First-principles data

ordered Ge0.75Si0.25(11-20) slab [P3m1], 11.9 Å film with H-terminated surfaces
functional: PW91
ionization energy: 4.46 eV

Al2NP(100) slab [P-4m2], 8.9 Å thick
functional: r2SCAN
ionization energy: 4.91 eV

Bi3SbTe6, neutral vacant Te site (VTe) (site 5 of 6) in a sheet, 20-atom supercell
functional: PBE
remark: doubtful
ionization energy: 4.67 eV

tetradymite-type Sb2SeTe2 [R-3m], sheet, 1 layer
functional: r2SCAN+D3(BJ)
ionization energy: 5.02 eV

3C-SiC(110) slab [F-43m], 6.2 Å film with H-terminated surfaces
functional: WC
ionization energy: 5.13 eV

Bi3SbSeTe5, neutral vacant Te site (VTe) (site 5 of 5) in a sheet, 20-atom supercell
functional: PBEsol
remark: doubtful
ionization energy: 4.95 eV

B2PN, sheet
functional: LDA
ionization energy: 5.27 eV

Si2N2O [Cmc21], (110) surface, 18.9 Å film
functional: PBE
ionization energy: 6.70 eV